compound  space group  system  theory  remark  result
bare tetragonal SrTiO3(001), SrO-ended  -  ordered monolayer of the thiol C8H18S (R-SH → RS* + H*, R = octyl, H* on a surface anion), packing density 3.3 molecules/nm², 1 per supercell  BEEF-vdW on rev-vdW-DF2 geometries  not checked against measurements  ΔE$_{rxn}$ per molecule (vs uncoated surface + gas, negative if favourable) -1.66 eV
gas-phase proton-transfer reaction In(CH$_{3}$)$_{3}$ + PH$_{3}$ → In(CH$_{3}$)$_{2}$(PH$_{2}$) + CH$_{4}$  -  -  ωB97M-V//ωB97X-D3(BJ)  -  Eckart tunnelling correction κ for the highest-energy TS at 100 °C 5.8; Eckart tunnelling correction κ for the highest-energy TS at 200 °C 2.6; Eckart tunnelling correction κ for the highest-energy TS at 300 °C 1.9; Eckart tunnelling correction κ for the highest-energy TS at 400 °C 1.5
α-In2Se3-type monolayer of Al2Se3 at the transition state of uniform reversal with its dipole opposite to the polar form's  -  polar form with fourfold metal below and sixfold above, applied vertical field D/ε0, positive upward, atoms fixed  DFT (LDA)  not checked against measurements  ΔE vs. polar phase (field of -2 V/nm) 106.16 meV per 5-atom cell; ΔE vs. polar phase (field of -1 V/nm) 86.36 meV per 5-atom cell; ΔE vs. polar phase (field of -0.4 V/nm) 74.51 meV per 5-atom cell; ΔE vs. polar phase (field of 0 V/nm) 66.63 meV per 5-atom cell; ΔE vs. polar phase (field of 0.4 V/nm) 58.75 meV per 5-atom cell; ΔE vs. polar phase (field of 1 V/nm) 46.95 meV per 5-atom cell
Si(110), with one H on each top Si atom  -  O atom (in C5H3F6O2; bonded to H and C; donating an H bond to O) of reacted hexafluoroacetylacetone (enol) (turned into C5H3F6O2 (with H from the slab, on Si)), coverage 0.80 per nm²  PBEsol ΔSCF on r²SCAN+rVV10 geometries  not checked against measurements; other products may be lower  oxygen 1s core-level binding-energy shift relative to O bonded to H and C in gaseous Hhfac -2.04 eV
In replacing P near the interface of Al$_{2}$O$_{3}$ on In-terminated InP(001)  -  4.7 Å into the InP from interface 2, the lower cation-terminated (001) face of InP against Al2O3, at a site bonded to 4 In  DFT-HSE06  one site in one model; includes a wider rearrangement of the stack; not converged with the cell's size; this method missed its lab check  position of the vertical +3 → +2 level above the top of the valence band of InP 0.77 eV; relaxation energy after the vertical transition from charge +3 to +2 0.36 eV; position of the vertical +2 → +3 level above the top of the valence band of InP 0.06 eV; relaxation energy after the vertical transition from charge +2 to +3 0.35 eV; ΔQ (+3/+2) 4.8 amu^½ Å
splitting of Al(CH$_{3}$)$_{2}$Cl* into Al(CH$_{3}$)Cl* and CH$_{3}$* on the aluminum-terminated (110) face of Al$_{3}$Ta already carrying 7.2 adsorbed bromine atoms per square nanometer  -  supercell area of 1.4 nm²  RPBE//rev-vdW-DF2  the surface itself rearranges; the layer rearranges into a lower form than its reference; the barrier may be far too high, as the path may not begin at the reactant's lowest pose; counts from the reactant's rearranged layer; the top may be too high, as its layer is in a higher form than the reactant's; may include a further rebuilding of the surface; the reactant is unbound in this method, so this means little  E$_{TS}$ − E$_{IS}$, with the adsorbed reactant as initial state 1.37 eV
the reaction Si2H6* + F* → SiH3SiH2* + HF* on Ru(0001) precovered with 11.8 F per nm²  -  1.02 nm² cell  harmonic transition-state theory on RPBE//rev-vdW-DF2  it may split as it lands; only an estimate, as no saddle converged  200 °C forward rate constant per site at unit coverages, log10(k/s⁻¹) 1.0; 300 °C forward rate constant per site at unit coverages, log10(k/s⁻¹) 3.1; 400 °C forward rate constant per site at unit coverages, log10(k/s⁻¹) 4.6
C  Fd-3m  Al on C's site next to S on C's site, in its lowest form at each charge  DFT-r2SCAN  -  minimum eigenvalue of the elastic dipole tensor P(q = +1), electron chemical potential at the VBM (positive for a defect that expands the host) 33.5 eV; middle eigenvalue of the elastic dipole tensor, charge state +1, E$_{F}$ at the valence band maximum (positive for lattice expansion) 54.8 eV; elastic dipole tensor, max. principal value (q = +1, E$_{F}$ at VBM, > 0 for expansion) 54.8 eV
Sn-decorated Σ7(321)/[-111] STGB in fcc-Rh  -  solute coverage 1.23 atoms/nm²  DFT-r2SCAN  this method missed its lab check  ΔE$_{seg}$ of the lowest-energy segregation site vs. the most stable bulk Rh site (negative = favourable) -0.28 eV
the reaction BH2N(C(CH3)(NCH3))(CH3)* → BHN(C(CH3)(NCH3))(CH3)* + H* on Co(0001)  -  -  harmonic transition-state theory on r²SCAN+rVV10//rev-vdW-DF2  the same calculation in rev-vdW-DF2 missed its lab check on barriers; a lower, chelated state may have been missed  log10 of the forward rate coefficient in s⁻¹ at 200 °C 8.9; log10 of the forward rate coefficient in s⁻¹ at 300 °C 9.7; log10 of the forward rate coefficient in s⁻¹ at 400 °C 10.2
indium(III) phosphide  F-43m, cubic  substitutional Ni on the In site at the In-core 30° Shockley partial, Burgers vector 1/6⟨112⟩, line along ⟨110⟩, glide plane (111), core structure: glide set, with its core atoms paired along the line, one defect per 16.7 Å of line  DFT-r2SCAN  -  Ni nearest-neighbour distance at the dislocation core (q = 0) 2.19 Å; q_Löwdin(Ni) at the dislocation core, defect charge q = 0 0.65 e; local magnetic moment of Ni at the dislocation core, charge state 0 (Hirshfeld partitioning) 0.75 μ_B; distance r from the core center, most stable site, charge state 0 0.7 Å; percentage excess in Voronoi volume, in the pristine core, at its preferred site in charge state 0 4.2 %
monoclinic hafnium dioxide  P2$_{1}$/c, monoclinic  complex formed by fluorine on the oxygen site and sulfur on the oxygen site, charge -1, on the O site with 3 Hf at 2.04 to 2.14 Å, atom: S with 4 Hf at 2.36 to 2.68 Å, 5 O at 2.56 to 2.99 Å and 1 F at 2.65 Å, part of the defect  PBEsol ΔSCF on r²SCAN geometries  such values missed their lab check, which had only other elements  S 2p XPS chemical shift vs. S on the O site (q = 0) -0.16 eV
beta-silicon nitride  -  complex formed by magnesium on the silicon site and a silicon antisite on the nitrogen site, most favourable atomic arrangement for each defect charge  DFT-r2SCAN  not checked against measurements  minimum eigenvalue of the elastic dipole tensor P(q = +1), electron chemical potential at the VBM (positive for a defect that expands the host) -4.8 eV; middle eigenvalue of the elastic dipole tensor, charge state +1, E$_{F}$ at the valence band maximum (positive for lattice expansion) 5.1 eV; elastic dipole tensor, max. principal value (q = +1, E$_{F}$ at VBM, > 0 for expansion) 13.3 eV
hydroxylated α-Al$_{2}$O$_{3}$(0001) surface with 15.3 bridging OH groups per nm²  -  surface O atom (bonded to H and 2 Al, and to Al of the adsorbate; 0.1 Å above the adsorbate-free surface's top heavy atom) beside the adsorbed product of the step O-H* + O-AlMe(OiPr)* → (O)2Al(OiPr)* + CH4 (earlier: AlMe2(OiPr) monomer binds at O-H and loses Me as CH4), surface concentration Γ = 0.73 nm⁻²  r²SCAN+rVV10  the product may have lower forms  O-H bond distance 0.97 Å; shortest O–Al bond length 1.90 Å; largest bond length d(O–Al) 2.10 Å; O–Al bond length to the adsorbate 1.87 Å
OH-covered a-InGaZnO$_{4}$ with 6.9 OH sites per nm²  -  reaction O-SiH(NMe2)2* + H2O → O-SiH(NMe2)(OH)* + HNMe2 (co-reactant's ligand exchange; following O-H* + SiH(NMe2)3 → O-SiH(NMe2)2* + HNMe2; the grafted Si is bonded to one O of the surface), cell area 1.16 nm²  r²SCAN+rVV10  one patch of a glass that a learned potential made  outward dipole moment change Δμ per cell after the reaction step, relative to the surface before it, excluding any gas-phase product -0.04 e Å
ZrCp2Cl adsorbed on Si-terminated ZrSi2(021) (axes c < a < b)  -  -  rev-vdW-DF2  this method missed its lab check  energy of formation from Zr(s), CH$_{4}$(g), HCl(g) and H$_{2}$(g) 6.75 eV